Computed values

Formula & Space group & System & Functional & Remark & Result \\
\hline
TaHfW₄ & C2/m & - & r2SCAN & - & mass per unit volume 17.85 g/cm³; mean nearest-neighbour distance 2.752 Å; cell length a 10.37 Å; cell length b 3.212 Å; c lattice constant 6.434 Å; angle β between the conventional lattice vectors a and c 108.1 deg \\
CuZnO₂ & P3m1 & - & SOGGA & - & optical reflectivity at a wavelength of 589 nm 9.502 %; real part of the complex refractive index at 589 nm 1.184; k (589 nm) 0.681; real part of the complex refractive index at 193 nm 1.804; k (193 nm) 0.588 \\
calcium carbide & I4/mmm & biaxially strained by +4.5% in the (001) plane, cell otherwise fixed & B3LYP & - & calculated energy gap 3.52 eV \\
Al₂Ge₂TeSe & P2/m & - & HSE06 & - & calculated energy gap 1.52 eV \\
Mg₆TeSe₅ & C2/m & - & r2SCAN & without LO-TO splitting & maximum zone-center phonon frequency (no LO-TO splitting) 332 cm^-1 \\
NaSnH & P2₁/m & - & PET-OMat-S (machine-learned potential) & without LO-TO splitting & maximum zone-center phonon frequency (no LO-TO splitting) 1341 cm^-1 \\
TaMoSi₂ & R3̄m & - & PET-MAD-S 1.6 (machine-learned potential) & without LO-TO splitting & maximum zone-center phonon frequency (no LO-TO splitting) 368 cm^-1 \\
PuMn₂ & Fd3̄m & - & MACE-MPA-0 (machine-learned potential) & - & average volume per atom 16.3 Å³/atom \\
TiTaSi & I4/mmm & - & r2SCAN & - & DOS near EF (about ±0.2 eV) 0.495 states/eV per atom \\
In₃AlSbP₂As & Ima2 & - & HSE06 & - & average volume per atom 27.1 Å³/atom \\
CrPt₄ & P1̄ & -1.2% equibiaxial strain in (100) & PBEsol & - & average volume per atom 14.3 Å³/atom \\
Ba3Y4O9 & R3 & +1% biaxial strain in the (10-10) plane & PET-OMAD-S (machine-learned potential) & - & energy relative to the unstrained structure 1.927 meV atom⁻¹; average in-plane stress (tensile positive) 1.841 GPa \\